Simulation summary

- CdCoOS (P4/nmm): PBEsol (remark: without LO-TO splitting) highest zone-center phonon frequency 539 cm⁻¹